Calculated properties

We ran HSE06 on NiSi [I41/amd] and found that its density of states within about 0.2 eV of the Fermi level is 0.344 states/eV per atom and its mean Fermi velocity is 5.339 10⁵ m/s.

When Ba2SiO4 [P21/m] is calculated with r2SCAN, the formation energy is -3.19 eV per atom. Experimentally, Ba2SiO4 (Pnma) has a formation enthalpy of -549.03 kcal/mol (298 K).

We ran r²SCAN-L on CoPt2Pd [P4/mmm] and found that its volume is 14.5 Å³ per atom.

When AlInSi2O7 [C2] is calculated with r²SCAN+D4, the mean electron effective mass is 0.46 electron masses.

When B3 BeTe (-1.5% uniaxial deformation along [110]) is calculated with r2SCAN, the density is 5.044 g/cm³, the mean distance to the nearest neighbour is 2.438 Å, the shortest distance from Be to its first shell of neighbours is 2.438 Å, the longest distance from Be to its first shell of neighbours is 2.451 Å and the mean transverse strain is 0.296 %. Experiment gives unstrained BeTe (zincblende, F-43m) a density of 5.1 g/cm³.

When ordered Mg0.5Cd0.25Zn0.25O [P-4m2] (uniaxially strained by +1% along [001], zero transverse strain) is calculated with r2SCAN, the static dielectric constant is 7.6.

When W2Mo4Co3Ru [Amm2] is calculated with SevenNet-l3i5 (machine-learned potential), the volume is 14.3 Å³ per atom.

When ordered YNaSTe0.5Se0.5 [Amm2] is calculated with r2SCAN, the hole mass (harmonic mean over directions) is 0.394 m_e, the highest zone-centre vibration of the computed cell is 301.6 cm⁻¹ and the energy of mixing from YNaSSe and YNaSTe in the Cmmm structure is 3.034 meV/atom.